First-principles data

binary-encounter-Bethe (BEB) theory on Hartree-Fock orbitals with an ωB97M-V threshold run on gaseous Pt(C2H4)(CO)3, name: tricarbonyl(ethylene)platinum (remark: not checked against measurements; Hartree-Fock's electronic state may differ from DFT's) finished: total electron-impact ionization cross section at 70 eV = 18.0 Å², total electron-impact ionization cross section at 100 eV = 18.1 Å², total electron-impact ionization cross section at 200 eV = 15.2 Å², total electron-impact ionization cross section at 500 eV = 9.30 Å², total electron-impact ionization cross section at 1000 eV = 5.74 Å²